compound & space group & case & functional & result \\
\hline
InSe₃ & P1 & - & r²SCAN+rVV10 & total magnetic moment per atom 0.0 Bohr magnetons per atom \\
ordered Bi₂Se₂.₅S₀.₅ & P2₁/m & - & r²SCAN+rVV10 & shear modulus 13 GPa; E 35 GPa \\
CsSrSbO₃ & P2₁3 & - & r2SCAN & shear modulus 11 GPa; E 29 GPa \\
Ga₃AsP₃H₃ & Cmc2₁ & gap: own, wavelength: 589, thickness: 500 & r²SCAN with independent particles and HSEsol's gap, where absorption reaches 1 per μm & threshold energy hν for an absorption coefficient of 1 per micron 2.48 eV \\
Lu₄SiSe₃ & I4/mmm & spin-orbit: if heavy & the Boltzmann equation for a metal (on r²SCAN's electron-phonon coupling, with PBEsol's spin-orbit correction) & phonon-limited electrical resistivity at 300 K (r2SCAN, including any spin-orbit correction) 21.17 uOhm cm; lowest principal value of ρe-ph at 300 K from r2SCAN with any correction for spin-orbit interaction 18.70 uOhm cm; maximum-to-minimum directional resistivity ratio from r2SCAN with any spin-orbit coupling correction 1.54; electron MFP at 300 K (r²SCAN, incl. SOC correction if any) 8.9 nm; Drude transport lifetime τtr at T = 300 K 10.9 fs; ρ(300 K) for 8 nm × 8 nm wire (r2SCAN, SOC-corrected where applicable) 31.4 uOhm cm \\
Sr4La5C18 & C2/c & - & r2SCAN & ρ 4.32 g/cc; cohesive energy 6.28 eV atom⁻¹; N(EF) 0.26 per eV per atom \\
LaHS & P-6m2 & - & r2SCAN & ρ 5.17 g/cc; formation energy ΔEcp relative to the most competing phases 44 meV atom⁻¹; cohesive energy 4.88 eV atom⁻¹ \\
Ta₉Fe₂₁Al₁₀ & P4/m & - & r2SCAN & bulk modulus B 235 GPa \\
DyTaB₄(101̄2) surface & P6/mmm & - & r2SCAN & work function 3.7 eV \\
Zn3Sn & Fm-3m & - & r2SCAN & signed spin polarisation of the current (majority +, minority −) 0.00 %; lowest Drude plasma frequency in any crystal direction 11.27 eV; largest principal value of the plasma frequency tensor 11.27 eV; electron mean free path–resistivity product λρ_0 6.2 10⁻¹⁶ Ω m²; best-axis ρλ product 6.2 10⁻¹⁶ Ω m²; resistivity × electron MFP, worst axis 6.2 10⁻¹⁶ Ω m² \\
MoRe₃C₂ & P6̄m2 & - & r2SCAN & shear modulus 258 GPa; E 637 GPa \\
Pd₂AgHg(212) surface & P4/mmm & - & r2SCAN & work function 4.5 eV \\
Ca₃Mg₂Cu₂Sb₄(101̄1) surface & P3̄m1 & - & r2SCAN & specific surface energy 0.6 J/m² \\
AgCdZn₂ & Pmn2₁ & - & r2SCAN & ρ 8.79 g/cc; cohesive energy 1.72 eV atom⁻¹; N(EF) 0.239 per eV per atom \\
CaZnTaN₃ & Cc & - & HSE06 & formation enthalpy -0.9 eV atom⁻¹ \\
WP & P42mc & (110) surface & r2SCAN & specific surface energy 2.0 J/m² \\